the reaction 2 Ru(Me-amd)2(CO)2(g) + 4 SiHCl3(g) → Ru2Si3(s) + SiCl4(g) + 4 CH3NCCH2(g) + 4 HCN(g) + 4 CO(g) + 4 H2(g) + 8 HCl(g), Me-amd: N,N'-dimethylacetamidinate by optB88-vdW//rev-vdW-DF2 (remark: this method missed its lab check, putting depositions too far uphill) → ΔG_rxn (400 °C, each gas at 1 bar) 0.70 eV
reaction Ru(Me-amd)2(CO)2(g) → Ru(s) + 2 CH3NC(CH3)NCH2(g) + 2 CO(g) + H2(g), Me-amd: N,N'-dimethylacetamidinate by rev-vdW-DF2 (remark: this method missed its lab check, putting depositions too far uphill) → ΔG_rxn (400 °C, each gas at 1 bar) 0.21 eV